r²SCAN gives Ni at the Σ11 (113)[1-10] symmetric tilt grain boundary in bcc Mo (preferred segregation site, areal solute density 1/0.99 nm⁻²) a shortest Ni-Mo distance from the solute of 2.43 Å, a Bader charge of the Ni solute of -0.75 e and a Voronoi volume of the Ni solute of 13.9 Å³.